First-principles data

Compound & System & Theory & Remark & Result \\
\hline
vapor-phase ligand metathesis of RuHF$_{4}$ with BH$_{3}$ giving RuH$_{2}$F$_{3}$ and BH$_{2}$F & - & CCSD(T)//ωB97X-D3(BJ) (ωB97X-V for some structures) & not checked against measurements; a lower saddle may exist; its basis overbinds saddles with such heavy atoms, so the barrier is probably too low & ΔH≠ at T = 298 K, quartet spin surface, step 2 of 2, relative to separated reactants -38.2 kJ/mol \\
gas-phase ligand-exchange reaction ReF6 + AlCl3 → ReClF5 + AlCl2F & - & PW6B95-D3(BJ)//ωB97X-D3(BJ) & not checked against measurements; strong spin-orbit coupling is left out & enthalpy of TS 2 of 2 at 298 K relative to the separated reactants, doublet surface -21.6 kJ/mol \\
gas-phase ligand exchange Sc(Me-amd)Cp2 + SiH2Cl2 → ScCp2Cl + SiH2ClN(C(CH3)(NCH3))(CH3) & Me-amd: N,N'-dimethylacetamidinate & r2SCAN-D4//ωB97X-D3(BJ) & not checked against measurements & relative enthalpy ΔH of the singlet TS in step 1 of 2 at 298 K (separated reactants as zero) -4.4 kJ/mol \\
gas-phase oxygen transfer Rh(MeCp) + N2O → RhO(MeCp) + N2 & - & PBE0-D3(BJ)//ωB97X-D3(BJ) & the same calculation in ωB97M-V missed its lab check on activation energies; spin-contaminated; part of the path wasn't followed, so the barrier may be higher; a far lower saddle may exist & Δ‡H at 298 K referenced to the separated reactants (singlet reaction path) -4.9 kJ/mol \\
vapor-phase ligand metathesis of Ti(CH$_{3}$)Cl$_{3}$ with Al(C$_{2}$H$_{5}$)$_{3}$ giving Ti(C$_{2}$H$_{5}$)Cl$_{3}$ and Al(C$_{2}$H$_{5}$)$_{2}$(CH$_{3}$) & - & r2SCAN-D4//ωB97X-D3(BJ) & not checked against measurements & relative enthalpy ΔH of the singlet TS in step 2 of 2 at 298 K (separated reactants as zero) -0.9 kJ/mol \\
ligand exchange Cu(acac)2 + SiCl$_{4}$ → Cu(acac)Cl + SiCl$_{3}$OC(CH$_{3}$)(CHC(CH$_{3}$)(O)) in the gas phase & acac: acetylacetonate & r2SCAN-D4//ωB97X-D3(BJ) & not checked against measurements & enthalpy of TS 2 of 2 at 298 K relative to the separated reactants, doublet surface 34.8 kJ/mol \\
vapor-phase ligand metathesis of ScCl$_{3}$ with SiF$_{4}$ giving ScCl$_{2}$F and SiClF$_{3}$ & - & ωB97M-V//ωB97X-D3(BJ) & not checked against measurements; the saddle lies below the separated products; part of the path wasn't followed, so the barrier may be higher & Δ‡H at 298 K referenced to the separated reactants (singlet reaction path) 1.6 kJ/mol \\
gas-phase ligand exchange Ti(CH3)2Cp2 + AlH3 → TiH(CH3)2Cp + AlH2Cp & - & PBE0-D3(BJ)//ωB97X-D3(BJ) & not checked against measurements & relative enthalpy ΔH of the singlet TS in step 2 of 2 at 298 K (separated reactants as zero) 6.2 kJ/mol \\
the gas-phase ligand exchange MoOF4 + BCl3 → MoOClF3 + BCl2F & - & CCSD(T)//ωB97X-D3(BJ) & not checked against measurements; its basis overbinds saddles with such heavy atoms, so the barrier is probably too low & relative enthalpy ΔH of the singlet TS in step 2 of 2 at 298 K (separated reactants as zero) 5.1 kJ/mol \\
gas-phase reaction Ru(C2H5)Cp(CO)2 + C6H5OH → Ru(OC6H5)Cp(CO)2 + C2H6 & second reactant: a molecular model of a phenolic hydroxyl; surface modeled: an oxidised carbon mask, or a resist & ωB97M-V//ωB97X-D3(BJ) & not checked against measurements & relative enthalpy ΔH of the singlet TS in step 1 of 2 at 298 K (separated reactants as zero) 133.6 kJ/mol \\
gas-phase addition of NH$_{3}$ to CrO$_{2}$Cl$_{2}$ to form Cr(NH$_{2}$O)(OH)Cl$_{2}$ & - & r2SCAN-D4//ωB97X-D3(BJ) & not checked against measurements; part of the path wasn't followed, so the barrier may be higher & TS enthalpy at 298 K vs. separated reactants (triplet path, step 2 of 2) 87.0 kJ/mol \\
the gas-phase ligand exchange HfCl4 + BBr3 → HfBrCl3 + BBr2Cl & - & PBE0-D3(BJ)//ωB97X-D3(BJ) & not checked against measurements & relative enthalpy ΔH of the singlet TS in step 1 of 2 at 298 K (separated reactants as zero) 6.2 kJ/mol \\
the gas-phase ligand exchange TiI4 + Ga(CH3)3 → Ti(CH3)I3 + Ga(CH3)2I & - & PBE0-D3(BJ)//ωB97X-D3(BJ) & not checked against measurements & relative enthalpy ΔH of the singlet TS in step 2 of 2 at 298 K (separated reactants as zero) 10.4 kJ/mol \\
the gas-phase ligand exchange Co(CH2CHCH2)(CO)3 + SiCl4 → CoCl(CO)3 + SiCl3CH2CHCH2 & - & ωB97M-V//ωB97X-D3(BJ) & not checked against measurements & TS enthalpy at 298 K vs. separated reactants (triplet path, step 1 of 2) 129.7 kJ/mol \\
gas-phase reaction Cu(acac)2 + Al(C$_{2}$H$_{5}$)$_{3}$ → Cu(C$_{2}$H$_{5}$)(acac) + Al(C$_{2}$H$_{5}$)$_{2}$(acac) & acac: acetylacetonate & PW6B95-D3(BJ)//ωB97X-D3(BJ) & not checked against measurements; a far lower saddle may exist & enthalpy of TS 1 of 2 at 298 K relative to the separated reactants, doublet surface -27.5 kJ/mol \\
vapor-phase ligand metathesis of MoO$_{2}$F$_{2}$ with TiCl$_{4}$ giving MoO$_{2}$ClF and TiCl$_{3}$F & - & r2SCAN-D4//ωB97X-D3(BJ) & not checked against measurements; DFT didn't confirm the whole path; a lower saddle may exist & relative enthalpy ΔH of the singlet TS in step 2 of 2 at 298 K (separated reactants as zero) -17.0 kJ/mol \\
gas-phase ligand exchange Ta((CH3)3CN)(N(CH3)2)3 + BH3 → TaH((CH3)3CN)(N(CH3)2)2 + BH2N(CH3)2 & - & PBE0-D3(BJ)//ωB97X-D3(BJ) & not checked against measurements & relative enthalpy ΔH of the singlet TS in step 2 of 2 at 298 K (separated reactants as zero) -87.6 kJ/mol \\
vapor-phase ligand metathesis of NiCl$_{2}$ with SiH$_{2}$Cl$_{2}$ giving NiHCl and SiHCl$_{3}$ & - & CCSD(T)//ωB97X-D3(BJ) & not checked against measurements; its basis overbinds saddles with such heavy atoms, so the barrier is probably too low & TS enthalpy at 298 K vs. separated reactants (triplet path, step 2 of 2) 33.1 kJ/mol \\
vapor-phase ligand metathesis of ScBr$_{3}$ with SiH$_{2}$Cl$_{2}$ giving ScHBr$_{2}$ and SiHBrCl$_{2}$ & - & ωB97M-V//ωB97X-D3(BJ) & not checked against measurements & relative enthalpy ΔH of the singlet TS in step 1 of 2 at 298 K (separated reactants as zero) 44.7 kJ/mol \\
the gas-phase reaction Ru(C2H5)Cp(CO)2 + SiH3OH → Ru(OSiH3)Cp(CO)2 + C2H6 & second reactant: a molecular model of a lone silanol, in its smallest model; surface modeled: silica & PBE0-D3(BJ)//ωB97X-D3(BJ) & not checked against measurements & relative enthalpy ΔH of the singlet TS in step 1 of 2 at 298 K (separated reactants as zero) 152.1 kJ/mol \\
vapor-phase ligand metathesis of Nb(CH$_{3}$)$_{3}$Cl$_{2}$ with Zn(C$_{2}$H$_{5}$)$_{2}$ giving Nb(C$_{2}$H$_{5}$)(CH$_{3}$)$_{3}$Cl and Zn(C$_{2}$H$_{5}$)Cl & - & r2SCAN-D4//ωB97X-D3(BJ) & not checked against measurements; DFT didn't confirm the whole path; the saddle lies below the separated products; a lower saddle may exist; part of the path wasn't followed, so the barrier may be higher & Δ‡H at 298 K referenced to the separated reactants (singlet reaction path) 19.1 kJ/mol \\
gas-phase oxidative addition CuCp + SiH4 → CuH(SiH3)Cp & - & ωB97M-V//ωB97X-D3(BJ) & this method missed its lab check on activation energies; part of the path wasn't followed, so the barrier may be higher & transition-state enthalpy at 298 K relative to the separated reactants, triplet path 200.4 kJ/mol \\
gas-phase oxidative addition Pt(acac)2 + CH4 → PtH(acac)2(CH3) & acac: acetylacetonate & ωB97M-V//ωB97X-D3(BJ) & this method missed its lab check on activation energies & relative enthalpy ΔH of the singlet TS in step 2 of 2 at 298 K (separated reactants as zero) 156.8 kJ/mol \\
gas-phase silylation Rh(hfac)(CO)2 + SiH2Cl2 → Rh(SiHCl2)(CO)2 + Hhfac & Hhfac: hexafluoroacetylacetone (enol), hfac: hexafluoroacetylacetonate & PW6B95-D3(BJ)//ωB97X-D3(BJ) & not checked against measurements & relative enthalpy ΔH of the singlet TS in step 2 of 2 at 298 K (separated reactants as zero) 96.8 kJ/mol \\